Simulation summary

When orthorhombic Mn2Ni4PtPd (space group Pmmm) (+0.75% (001) biaxial strain) is calculated with r2SCAN, the longest Pd bond length in the first coordination shell is 2.625 Å and the εzz (z normal to the (001) plane) is -0.820 %.
We ran PBEsol+SOC on tetragonal Ca2CrO3Br (space group P4/nmm) (remark: not the ground state) and found that its largest local magnetic moment (spin contribution) is 2.687 Bohr magnetons and its largest magnitude of the atomic orbital moment μL is 0.032 Bohr magnetons.
We ran TM on hexagonal Bi3O (space group P63/mcm) and found that its E_form is -0.4 eV atom⁻¹.
We ran PBEsol on FeCoPtNi (space group Pmmm) (+0.5% biaxial strain in the (001) plane) and found that its near-Fermi-level density of states (DOS, window half-width ≈ 0.2 eV) is 0.764 states/eV per atom, its spin polarisation near the Fermi level is -41.18 %, its largest local magnetic moment (spin contribution) is 2.854 Bohr magnetons, its strain energy Es is 0.618 meV atom⁻¹ and its average in-plane stress (tensile positive) is 1.652 GPa.
When orthorhombic CrMn3Ni2 (space group Amm2) (under 4 GPa) is calculated with r2SCAN, the longest Mn bond length in the first coordination shell is 2.520 Å and the volume change is -1.383 %.
When cubic TaRhCoZn (space group F-43m) ((110) in-plane biaxial strain of +3.6%, no out-of-plane cell relaxation) is calculated with TM, the total magnetic moment per atom is 0.3 μB/atom.
We ran mBEEF on Ni3Ti-type TiPt3 (+1.5% (10-10) biaxial strain) and found that its near-Fermi-level density of states (DOS, window half-width ≈ 0.4 eV) is 0.511 states/eV per atom.
We ran HSE06+D3 on WSeS (space group C2/m) and found that its lattice constant a is 26.36 Å, its cell parameter along the b axis is 3.203 Å, its c lattice constant is 5.547 Å, its theoretical density is 8.554 g/cm3 and its mean nearest-neighbour (NN) spacing is 2.434 Å.